Within r²SCAN, the (101) surface of Zr4CoPt (P4/mcc) (8.3 Å film) is found to have an electron work function of 3.57 eV.
a (100)-oriented CHf2N2Nb2 surface (#44) (d_slab = 11.0 Å) was studied in r²SCAN, where its electron work function equals 3.03 eV.
Within r2SCAN+rVV10, a (110)-oriented Ni2Ta3 surface (#139) (d_slab = 6.7 Å) is found to have an electron work function of 4.68 eV.
Within LDA, a (100)-oriented As2Fe4Sc surface (#136) (d_slab = 3.5 Å) is found to have an electron work function of 4.36 eV.